| Compound | System | Method | Remark | E_ads (negative for stable adsorption) [eV] |
|---|---|---|---|---|
| ZrCl4 adsorbed on bare α-MoO3(010) | coverage 0.77 per nm², intact | RPBE-D3//r²SCAN+rVV10 | not checked against measurements | -0.43 |
| WCl₆/NiSi(010), clean surface, Pnma setting (b shortest) | coverage 0.89 per nm², intact | r²SCAN+rVV10 | not checked against measurements; the thin slab distorts; the surface is metastable, as it has a lower form; at best metastable, as a reacted form is lower in r2SCAN+rVV10 | -3.53 |